{"formula": "Sn2AsTe", "sg": "P-3m1", "case": "Cl substituting for Te (site 2 of 2), 1 in 9", "xc": "N12", "density of states within about 0.4 eV of the Fermi level [states/eV per atom]": 0.440}
{"formula": "KAuSe", "sg": "Cmcm", "case": "(010) surface, 16.3 Å film", "xc": "DFT-HSE06", "electron affinity [eV]": 2.19}
{"formula": "MgCdZn2O4", "sg": "I-4", "case": "Cu substituting for Cd, 1 in 5", "xc": "DFT-r2SCAN", "substitution energy [eV]": 1.62}
{"formula": "(010) AgGa2Al3 surface", "sg": "C2/m", "case": "13.0 Å thick", "xc": "mBEEF", "work function [eV]": 4.30}
{"formula": "BiTaO4", "sg": "P-1", "case": "Ce substituting for Ta (site 1 of 2), 1 in 4", "xc": "DFT-PBEsol", "substitution energy [eV]": 1.57}
{"formula": "(100) Au2InSn surface", "sg": "Pmmn", "case": "8.5 Å thick", "xc": "DFT-HSE06", "density of states within about 0.2 eV of the Fermi level [states/eV per atom]": 0.385}
{"formula": "2H-Ag", "case": "Cu on a lattice site, 1 of 36 replaced", "xc": "DFT-r2SCAN", "substitution energy [eV]": 0.43}
{"formula": "wurtzite-derived ZnSiN2", "case": "Ag dopant on a Zn site, 1 of 8 replaced", "xc": "vdW-DF-C09", "remark": "doubtful: it includes the strain energy of another functional's geometry", "substitution energy [eV]": 3.67}